Computed values

At the transition-state theory on rev-vdW-DF2//r2SCAN+rVV10 level, the reaction O-H* + Ru(EtCp)(dmpd) → O-Ru(EtCp)* + Hdmpd (Ru(EtCp)(dmpd) = (2,4-dimethylpentadienyl)(ethylcyclopentadienyl)ruthenium) at a full inhibitor layer of butylphosphonic acid (bound by BuPO3H2 + OH* → PC4H10O3* + H2O; 3.4 per nm²) on a-SiO2 slab with 4.1 surface OH per nm² (lateral cell area 1.45 nm², under 10 Pa of gas) (remark: not checked against measurements; from a constrained structure, not a true saddle; one patch of a glass that a learned potential made; the final products' energy is unknown; the slab has a lower form; with estimated vibrations) shows a common logarithm of the net per-site reaction rate in s⁻¹ at 150 °C, competition from other reactions ignored of -37.4, a common logarithm of the net per-site reaction rate in s⁻¹ at 250 °C, competition from other reactions ignored of -30.6 and a common logarithm of the net per-site reaction rate in s⁻¹ at 350 °C, competition from other reactions ignored of -25.9.
According to transition-state theory on optB88-vdW//r2SCAN+rVV10, the reaction O-H* + MoO2Cl2 → O-MoO2Cl* + HCl at a full inhibitor layer of acetylacetone (enol) (bound by Hacac + OH* → C5H7O2* + H2O; 2.0 per nm²), less one molecule per cell, on a-TiO2 slab with 4.1 surface OH per nm² (lateral cell area 1.46 nm², under 10 Pa of gas) (remark: not checked against measurements; from a constrained structure, not a true saddle; one patch of a glass that a learned potential made; with estimated vibrations) has a common logarithm of the net per-site reaction rate in s⁻¹ at 250 °C, competition from other reactions ignored of 3.6, a common logarithm of the net per-site reaction rate in s⁻¹ at 400 °C, competition from other reactions ignored of 2.7 and a common logarithm of the net per-site reaction rate in s⁻¹ at 550 °C, competition from other reactions ignored of 2.1.
According to transition-state theory on r2SCAN+rVV10, the reaction Ru(tmm)(CO)3 → Ru(tmm)(CO)2* + CO* (Ru(tmm)(CO)3 = tricarbonyl(trimethylenemethane)ruthenium) at a full inhibitor layer of butanethiol (bound by BuSH → C4H9S* + ½ H2; 5.9 per nm²) on bare Mo(110) (1.54 nm² cell, gas at 10 Pa) (remark: not checked against measurements; from a constrained structure, not a true saddle; the final products' energy is unknown; the inhibitors move aside, over an unknown barrier; with estimated vibrations) has a common logarithm of the net per-site reaction rate in s⁻¹ at 150 °C, competition from other reactions ignored of -35.4, a common logarithm of the net per-site reaction rate in s⁻¹ at 250 °C, competition from other reactions ignored of -29.2 and a common logarithm of the net per-site reaction rate in s⁻¹ at 350 °C, competition from other reactions ignored of -24.9.
According to transition-state theory on r2SCAN+rVV10, the reaction [C8H20NSi]* + Hf(NMe2)4 → NMe2* + [C8H20NSi]Hf(NMe2)3* (Hf(NMe2)4 = tetrakis(dimethylamido)hafnium) at a full inhibitor layer of butyl(dimethylamino)dimethylsilane (bound by SiMe2(nBu)(NMe2) → SiC8H20N* + ½ H2; 2.0 per nm²) on bare W(110) (1.48 nm² cell, gas at 10 Pa) (remark: not checked against measurements; from a constrained structure, not a true saddle; the final products' energy is unknown; with estimated vibrations) has a common logarithm of the net per-site reaction rate in s⁻¹ at 150 °C, competition from other reactions ignored of -29.5, a common logarithm of the net per-site reaction rate in s⁻¹ at 250 °C, competition from other reactions ignored of -25.2 and a common logarithm of the net per-site reaction rate in s⁻¹ at 350 °C, competition from other reactions ignored of -22.2.
At the transition-state theory on HSE06-D3(BJ)//r2SCAN+rVV10 level, the reaction Ru(tmm)(CO)3 → C7H5O3Ru* + H* (by C-H scission; Ru(tmm)(CO)3 = tricarbonyl(trimethylenemethane)ruthenium) on Cu2O(100) surface bearing 5.6 bridging OH groups per nm², representing the native oxide of copper (lateral cell area 1.43 nm², under 10 Pa of gas) (remark: r2SCAN+rVV10 missed its lab check on sticking probabilities; a by-product's leaving isn't counted; a lower path may exist; the product can fall back, so it assumes a further step that takes 1 s; with estimated vibrations) shows a common logarithm of the net per-site reaction rate in s⁻¹ at 150 °C, competition from other reactions ignored of -10.8, a common logarithm of the net per-site reaction rate in s⁻¹ at 250 °C, competition from other reactions ignored of -11.0, a common logarithm of the net per-site reaction rate in s⁻¹ at 350 °C, competition from other reactions ignored of -11.5 and a common logarithm of the net per-site reaction rate in s⁻¹ at 450 °C, competition from other reactions ignored of -11.8.
According to transition-state theory on HSE06-D3(BJ)//r2SCAN+rVV10, the reaction N-H* + MoO2Cl2 → N-MoO2Cl* + HCl at a full inhibitor layer of acetylacetone (enol) (bound by Hacac + NH2* → C5H7O2* + NH3; 3.4 per nm²) on a-Si3N4 slab terminated by NH2 (4.3 nm⁻²) and NH (4.3 nm⁻²) (lateral cell area 1.16 nm², under 10 Pa of gas) (remark: not checked against measurements; from a constrained structure, not a true saddle; its edge-sharing tetrahedra may be unusually reactive; one patch of a glass that a learned potential made; the final products' energy is unknown; the slab has a lower form; with estimated vibrations) has a common logarithm of the net per-site reaction rate in s⁻¹ at 250 °C, competition from other reactions ignored of -29.3, a common logarithm of the net per-site reaction rate in s⁻¹ at 400 °C, competition from other reactions ignored of -22.8 and a common logarithm of the net per-site reaction rate in s⁻¹ at 550 °C, competition from other reactions ignored of -18.7.
At the transition-state theory on optB88-vdW//r2SCAN+rVV10 level, the reaction RuO4 → RuO3* + O* at a full inhibitor layer of hexafluoroacetylacetone (enol) (bound by Hhfac → C5HO2F6* + ½ H2; 2.7 per nm²), less one molecule per cell, on bare Cu(111) (1.48 nm² cell, gas at 10 Pa) (remark: not checked against measurements; an unconfirmed saddle; the inhibitors move aside, over an unknown barrier; the product can fall back, so it assumes a further step that takes 1 s; with estimated vibrations) shows a common logarithm of the net per-site reaction rate in s⁻¹ at 150 °C, competition from other reactions ignored of -6.2, a common logarithm of the net per-site reaction rate in s⁻¹ at 250 °C, competition from other reactions ignored of -4.9 and a common logarithm of the net per-site reaction rate in s⁻¹ at 350 °C, competition from other reactions ignored of -4.0.
According to transition-state theory on ωB97M-V//r2SCAN+rVV10, the reaction O-H* + Ru(C6H6)(chd) → O-Ru(C6H6)(chd·H)* (Ru(C6H6)(chd) = (benzene)(1,3-cyclohexadiene)ruthenium) on amorphous HfO2 with 6.7 OH per nm² (1.19 nm² cell, gas at 10 Pa) (remark: r2SCAN+rVV10 missed its lab check on sticking probabilities; a lower path may exist; one patch of a glass that a learned potential made; the product can fall back, so it assumes a further step that takes 1 s) has a common logarithm of the net per-site reaction rate in s⁻¹ at 150 °C, competition from other reactions ignored of -9.3, a common logarithm of the net per-site reaction rate in s⁻¹ at 250 °C, competition from other reactions ignored of -9.0, a common logarithm of the net per-site reaction rate in s⁻¹ at 350 °C, competition from other reactions ignored of -9.9 and a common logarithm of the net per-site reaction rate in s⁻¹ at 450 °C, competition from other reactions ignored of -10.6.
According to transition-state theory on optB88-vdW//r2SCAN+rVV10, the reaction CH3S* → CH3* + S* at a full inhibitor layer of methanethiol (bound by MeSH → CH3S* + ½ H2; 6.2 per nm²) on bare TiN(100) slab (cell footprint 1.78 nm²) (remark: r2SCAN+rVV10 missed its lab check on layers' densities and losses; the product can fall back, so it assumes a further step that takes 1 s; the products may lie far above their lowest places) has a common logarithm of the net per-site reaction rate in s⁻¹ at 150 °C, competition from other reactions ignored of -12.2, a common logarithm of the net per-site reaction rate in s⁻¹ at 250 °C, competition from other reactions ignored of -9.9, a common logarithm of the net per-site reaction rate in s⁻¹ at 350 °C, competition from other reactions ignored of -8.3 and a common logarithm of the net per-site reaction rate in s⁻¹ at 450 °C, competition from other reactions ignored of -7.1.
According to transition-state theory on optB88-vdW//r2SCAN+rVV10, the reaction [C6H17N2Si]* + HfI4 → I* + [C6H17N2Si]HfI3* at a full inhibitor layer of bis(dimethylamino)dimethylsilane (bound by SiMe2(NMe2)2 → SiC6H17N2* + ½ H2; 1.9 per nm²) on clean Ru(0001) (lateral cell area 1.57 nm², under 10 Pa of gas) (remark: not checked against measurements; a higher saddle may lie on the way; an unconfirmed saddle; the product can fall back, so it assumes a further step that takes 1 s; with estimated vibrations) has a common logarithm of the net per-site reaction rate in s⁻¹ at 150 °C, competition from other reactions ignored of -2.0, a common logarithm of the net per-site reaction rate in s⁻¹ at 250 °C, competition from other reactions ignored of -3.5 and a common logarithm of the net per-site reaction rate in s⁻¹ at 350 °C, competition from other reactions ignored of -5.3.
At the transition-state theory on optB88-vdW//r2SCAN+rVV10 level, the reaction [C5H7O2]* + Ru(tmm)(CO)3 → [C5H7O2]Ru(tmm)(CO)2* + CO (Ru(tmm)(CO)3 = tricarbonyl(trimethylenemethane)ruthenium) at a full inhibitor layer of acetylacetone (enol) (bound by Hacac + OH* → C5H7O2* + H2O; 3.6 per nm²) on a-Al2O3 slab with 7.2 surface OH per nm² (lateral cell area 1.11 nm², under 10 Pa of gas) (remark: not checked against measurements; an unconfirmed saddle; one patch of a glass that a learned potential made; the slab has a lower form; with estimated vibrations) shows a common logarithm of the net per-site reaction rate in s⁻¹ at 150 °C, competition from other reactions ignored of -13.1, a common logarithm of the net per-site reaction rate in s⁻¹ at 250 °C, competition from other reactions ignored of -10.9 and a common logarithm of the net per-site reaction rate in s⁻¹ at 350 °C, competition from other reactions ignored of -9.4.